crystal, space group, case, method, remark, result
In8P3AsSb4, Pm, "neutral As-on-Sb antisite (site 1 of 4), 32-atom cell, from the pure elements", MACE-MPA-0+D3(BJ) (machine-learned potential), -, defect formation enthalpy ΔH_f -0.34 eV
NiAu₃, C2/m, "Mn replacing Ni, 1/8 substitution", optB88-vdW, doubtful: it includes the strain energy of another functional's geometry, substitution energy E_sub -0.64 eV
IrInO₄, I4₁md, "neutral Ir vacancy, 24-atom simulation cell", TM, -, density of states within about 0.4 eV of the Fermi energy 0.549 states/eV per atom
rock-salt indium monoarsenide, Fm3̄m, -, DFT-LDA, doubtful, density of states within about 0.4 eV of the Fermi energy 0.556 states/eV per atom